r²SCAN+rVV10//rev-vdW-DF2 predicts that AlCl on Al/Ni-terminated NiAl(110) (remark: the same calculation in rev-vdW-DF2 missed its lab check on binding energies) has a ΔG_ads (harmonic approximation, 200 °C, 10 Pa) of -1.70 eV, a ΔG_ads (harmonic approximation, 300 °C, 10 Pa) of -1.47 eV and a ΔG_ads (harmonic approximation, 400 °C, 10 Pa) of -1.23 eV.